## orthorhombic ErMnO3
r2SCAN+U results
rms vibrational amplitude of Er in the a direction at 298 K: 0.061 angstrom
b-axis RMS displacement of Er at 298 K: 0.070 angstrom
rms vibrational amplitude of erbium in the c direction at 298 K: 0.068 angstrom
rms vibrational amplitude of Mn in the a direction at 298 K: 0.068 angstrom
b-axis RMS displacement of Mn at 298 K: 0.058 angstrom
rms vibrational amplitude of manganese in the c direction at 298 K: 0.060 angstrom

## CdZnO2 (space group Pna21)
DFT-r2SCAN results
rms vibrational amplitude of Cd in the a direction at 298 K: 0.106 angstrom
b-axis RMS displacement of Cd at 298 K: 0.103 angstrom
rms vibrational amplitude of cadmium in the c direction at 298 K: 0.114 angstrom
rms vibrational amplitude of Zn in the a direction at 298 K: 0.095 angstrom
b-axis RMS displacement of Zn at 298 K: 0.093 angstrom
rms vibrational amplitude of zinc in the c direction at 298 K: 0.100 angstrom

## Ba3 Hf2 Mo1 O9 (space group C2/m)
r2SCAN+U results
rms vibrational amplitude of Mo in the a direction at 298 K: 0.050 angstrom
b-axis RMS displacement of Mo at 298 K: 0.051 angstrom
rms vibrational amplitude of molybdenum in the c direction at 298 K: 0.051 angstrom
rms vibrational amplitude of O in the a direction at 298 K: 0.086 angstrom
b-axis RMS displacement of O at 298 K: 0.087 angstrom
rms vibrational amplitude of oxygen in the c direction at 298 K: 0.086 angstrom

## BaRhRuO6 (space group P312)
DFT-r2SCAN results
rms vibrational amplitude of barium in the c direction at 298 K: 0.082 angstrom
u_rms,⊥c(Ba, 298 K): 0.109 angstrom
rms vibrational amplitude of rhodium in the c direction at 298 K: 0.088 angstrom
u_rms,⊥c(Rh, 298 K): 0.071 angstrom
rms vibrational amplitude of ruthenium in the c direction at 298 K: 0.090 angstrom
u_rms,⊥c(Ru, 298 K): 0.070 angstrom

## usovite-type Ba2CaCuCr2F14
r2SCAN+U results
rms vibrational amplitude of F in the a direction at 298 K: 0.117 angstrom
b-axis RMS displacement of F at 298 K: 0.112 angstrom
rms vibrational amplitude of fluorine in the c direction at 298 K: 0.118 angstrom

## AgRhS2 (space group P21/m)
DFT-r2SCAN results
rms vibrational amplitude of S in the a direction at 298 K: 0.080 angstrom
b-axis RMS displacement of S at 298 K: 0.077 angstrom
rms vibrational amplitude of sulfur in the c direction at 298 K: 0.074 angstrom

## RbAlSe2 (space group Fddd)
r2SCAN+rVV10 results
rms vibrational amplitude of Rb in the a direction at 298 K: 0.191 angstrom
b-axis RMS displacement of Rb at 298 K: 0.184 angstrom
rms vibrational amplitude of rubidium in the c direction at 298 K: 0.170 angstrom
rms vibrational amplitude of Al in the a direction at 298 K: 0.110 angstrom
b-axis RMS displacement of Al at 298 K: 0.142 angstrom
rms vibrational amplitude of aluminum in the c direction at 298 K: 0.143 angstrom

## Ca1 F4 Mg1 (space group C2/c)
DFT-r2SCAN results
rms vibrational amplitude of F in the a direction at 298 K: 0.096 angstrom
b-axis RMS displacement of F at 298 K: 0.099 angstrom
rms vibrational amplitude of fluorine in the c direction at 298 K: 0.100 angstrom

## Ba2 S2 Sn1 Te2 (space group P2_1/m)
r2SCAN+rVV10 results
rms vibrational amplitude of Ba in the a direction at 298 K: 0.128 angstrom
b-axis RMS displacement of Ba at 298 K: 0.128 angstrom
rms vibrational amplitude of barium in the c direction at 298 K: 0.107 angstrom
rms vibrational amplitude of Sn in the a direction at 298 K: 0.108 angstrom
b-axis RMS displacement of Sn at 298 K: 0.114 angstrom
rms vibrational amplitude of tin in the c direction at 298 K: 0.108 angstrom

## mückeite (BiCuNiS3)
DFT-r2SCAN results
rms vibrational amplitude of Bi in the a direction at 298 K: 0.102 angstrom
b-axis RMS displacement of Bi at 298 K: 0.115 angstrom
rms vibrational amplitude of bismuth in the c direction at 298 K: 0.113 angstrom
rms vibrational amplitude of Cu in the a direction at 298 K: 0.123 angstrom
b-axis RMS displacement of Cu at 298 K: 0.119 angstrom
rms vibrational amplitude of copper in the c direction at 298 K: 0.113 angstrom

## Bi4MgTe7 (space group P-3m1)
r2SCAN+rVV10 results
rms vibrational amplitude of bismuth in the c direction at 298 K: 0.131 angstrom
u_rms,⊥c(Bi, 298 K): 0.111 angstrom
rms vibrational amplitude of magnesium in the c direction at 298 K: 0.134 angstrom
u_rms,⊥c(Mg, 298 K): 0.122 angstrom
rms vibrational amplitude of tellurium in the c direction at 298 K: 0.116 angstrom
u_rms,⊥c(Te, 298 K): 0.104 angstrom

## Nd3AgSiS7 (space group P63)
DFT-r2SCAN results
rms vibrational amplitude of sulfur in the c direction at 298 K: 0.088 angstrom
u_rms,⊥c(S, 298 K): 0.090 angstrom

## As1 O6 Sb1 Sr1 (space group P312)
DFT-r2SCAN results
rms vibrational amplitude of strontium in the c direction at 298 K: 0.073 angstrom
u_rms,⊥c(Sr, 298 K): 0.090 angstrom
rms vibrational amplitude of antimony in the c direction at 298 K: 0.076 angstrom
u_rms,⊥c(Sb, 298 K): 0.058 angstrom
rms vibrational amplitude of arsenic in the c direction at 298 K: 0.076 angstrom
u_rms,⊥c(As, 298 K): 0.060 angstrom

## Hf3 O12 Sn1 Sr4 (space group P-1)
DFT-r2SCAN results
rms vibrational amplitude of Sn in the a direction at 298 K: 0.052 angstrom
b-axis RMS displacement of Sn at 298 K: 0.052 angstrom
rms vibrational amplitude of tin in the c direction at 298 K: 0.052 angstrom
rms vibrational amplitude of O in the a direction at 298 K: 0.084 angstrom
b-axis RMS displacement of O at 298 K: 0.090 angstrom
rms vibrational amplitude of oxygen in the c direction at 298 K: 0.087 angstrom

## double perovskite Bi2FeCrO6
r2SCAN+U results
rms vibrational amplitude of oxygen in the c direction at 298 K: 0.086 angstrom
u_rms,⊥c(O, 298 K): 0.085 angstrom

## Se4 Te1 Zr1 (space group P2/m)
r2SCAN+rVV10 results
rms vibrational amplitude of Zr in the a direction at 298 K: 0.138 angstrom
b-axis RMS displacement of Zr at 298 K: 0.095 angstrom
rms vibrational amplitude of zirconium in the c direction at 298 K: 0.104 angstrom
rms vibrational amplitude of Te in the a direction at 298 K: 0.160 angstrom
b-axis RMS displacement of Te at 298 K: 0.111 angstrom
rms vibrational amplitude of tellurium in the c direction at 298 K: 0.112 angstrom